TiGeTe4 (space group P2_12_12); HSE12+SOC; density of electronic states g(E) within roughly 0.4 eV on either side of the Fermi level: 0.294 states/eV per atom
barium gallium silicide (Ba2Ga3Si) (space group P6/mmm), -3% biaxial strain in the (11-20) plane; HISS; density of electronic states g(E) within roughly 0.4 eV on either side of the Fermi level: 0.351 states/eV per atom; total energy per atom referenced to zero strain: 19.44 meV/atom; ⟨σ∥⟩ (tension positive): -3.864 GPa
palladium indium fluoride (Pd2InF8) (space group C2/m), +0.5% uniaxial strain along [010]; GGA-PBEsol; density of electronic states g(E) within roughly 0.4 eV on either side of the Fermi level: 0.268 states/eV per atom; total energy per atom referenced to zero strain: 0.058 meV/atom; uniaxial normal stress (compression negative): 0.571 GPa
La2Y2GePTe2 (space group P2/m); WC; density of electronic states g(E) within roughly 0.4 eV on either side of the Fermi level: 0.303 states/eV per atom
intermetallic HfFePt2 (space group P4/mmm); GGA-PBEsol (remark: doubtful: it relaxed to a cell whose proportions differ from the given one's by over 8%); density of electronic states g(E) within roughly 0.4 eV on either side of the Fermi level: 0.588 states/eV per atom; spin polarization near the Fermi level: -82.48 %; maximum zone-centre vibrational frequency of the computational cell: 210.1 cm⁻¹; maximum site-projected spin moment: 2.100 Bohr magnetons
calcium nickel silver silicide (CaNiAgSi2) (space group F222); LDA (VWN); density of electronic states g(E) within roughly 0.4 eV on either side of the Fermi level: 0.526 states/eV per atom
molybdenum tungsten boride (Mo2WB6) (space group R-3m); r2SCAN+D3(BJ)-ATM+SOC; density of electronic states g(E) within roughly 0.4 eV on either side of the Fermi level: 0.372 states/eV per atom
La5YCl6 (space group Cm); r2SCAN+D3(BJ); density of electronic states g(E) within roughly 0.4 eV on either side of the Fermi level: 0.697 states/eV per atom; maximum zone-centre vibrational frequency of the computational cell: 250.9 cm⁻¹
Ca2La2Ir3RuSn4 (space group Fmm2); r2SCAN+rVV10+SOC; density of electronic states g(E) within roughly 0.4 eV on either side of the Fermi level: 0.540 states/eV per atom; ΔE_mix vs. P4mm CaLaRu2Sn2 and P4mm CaLaIr2Sn2: -4.750 meV/atom
TaNb2Ru3Ni3Cu3 (space group P-1); GGA-PBEsol; density of electronic states g(E) within roughly 0.4 eV on either side of the Fermi level: 0.392 states/eV per atom; Hill-averaged shear modulus GH: 107.1 GPa; Young's modulus E in the Hill approximation: 279.6 GPa; maximum zone-centre vibrational frequency of the computational cell: 263.0 cm⁻¹; ΔE_mix vs. Pmmm NbRuNiCu and Pmmm TaRuNiCu: 0.121 meV/atom; Hill-averaged Poisson ratio: 0.305
In2Ga5P3Bi4 (space group R3m); LDA; density of electronic states g(E) within roughly 0.4 eV on either side of the Fermi level: 0.102 states/eV per atom
Hf5S3Se5Te2 (space group P3m1); r2SCAN+D3(BJ); density of electronic states g(E) within roughly 0.4 eV on either side of the Fermi level: 0.191 states/eV per atom
lanthanum scandium sulfide (La3ScS4) (space group Pm-3m); r2SCAN-L; density of electronic states g(E) within roughly 0.4 eV on either side of the Fermi level: 0.654 states/eV per atom; ΔE_mix vs. Fm-3m ScS and Fm-3m LaS: 113.4 meV/atom
intermetallic Ca2Pt2Cd (space group C2/m); r²SCAN; density of electronic states g(E) within roughly 0.4 eV on either side of the Fermi level: 0.390 states/eV per atom
intermetallic Na4Ni3Pd3 (space group Cm); PBEsol+SOC; density of electronic states g(E) within roughly 0.4 eV on either side of the Fermi level: 1.106 states/eV per atom; maximum site-projected spin moment: 0.525 Bohr magnetons; maximum absolute local orbital moment: 0.064 Bohr magnetons
Au3AsSe4 (space group I-42m); rev-vdW-DF2; density of electronic states g(E) within roughly 0.4 eV on either side of the Fermi level: 0.465 states/eV per atom
intermetallic TaRh (space group P4/mmm); r²SCAN; density of electronic states g(E) within roughly 0.4 eV on either side of the Fermi level: 0.745 states/eV per atom
magnesium aluminum boride (MgAlB4) (space group P6/mmm), 2 + 2 superlattice; r2SCAN-L; density of electronic states g(E) within roughly 0.4 eV on either side of the Fermi level: 0.116 states/eV per atom
intermetallic YAgGa2Al (space group F222); r2SCAN+D3(BJ)-ATM; density of electronic states g(E) within roughly 0.4 eV on either side of the Fermi level: 0.210 states/eV per atom
Zr3CuAu2Ga3Sn3 (space group P-1), -3% biaxial strain in the (010) plane; r²SCAN; density of electronic states g(E) within roughly 0.4 eV on either side of the Fermi level: 0.384 states/eV per atom; total energy per atom referenced to zero strain: 17.81 meV/atom; ⟨σ∥⟩ (tension positive): -5.277 GPa
intermetallic Sr3YAl8 (space group P3m1); r²SCAN; density of electronic states g(E) within roughly 0.4 eV on either side of the Fermi level: 0.506 states/eV per atom
Cu2SiO4 (space group I-42d), -0.8% biaxial strain in the (001) plane; r2SCAN+D4; density of electronic states g(E) within roughly 0.4 eV on either side of the Fermi level: 0.368 states/eV per atom; spin polarization near the Fermi level: -82.89 %; maximum site-projected spin moment: 0.694 Bohr magnetons; total energy per atom referenced to zero strain: 0.250 meV/atom; ⟨σ∥⟩ (tension positive): -0.522 GPa
intermetallic CaZn2GaAl (space group F222); WC; density of electronic states g(E) within roughly 0.4 eV on either side of the Fermi level: 0.341 states/eV per atom
GeSn2Si (space group Cm); r2SCAN+rVV10; density of electronic states g(E) within roughly 0.4 eV on either side of the Fermi level: 0.081 states/eV per atom